[LAK on r2SCAN geometries] amorphous In2O3, O atom (bonded to 3 In at 2.03 to 2.18 Å), defect-free, quenched sample 5 (remark: such values missed their lab check; a learned potential made the glass): ¹⁷O quadrupolar coupling constant C_Q = 4.12 MHz
[rev-vdW-DF2//r2SCAN+rVV10] fluorinated α-Al2O3(0001) with 15.3×10¹⁴ bridging F/cm², after adsorbing 5.8×10¹⁴ HF/cm², reaction HF(g) → HF(surface, split or whole), 1.37 nm² surface cell (remark: not checked against measurements; a rebuilt layer, which a real surface needn't reach): mean ΔE_rxn from zero up to this coverage = -0.72 eV, average ΔE of reaction over the coverage range from 4.4 per nm² to the present coverage = -0.75 eV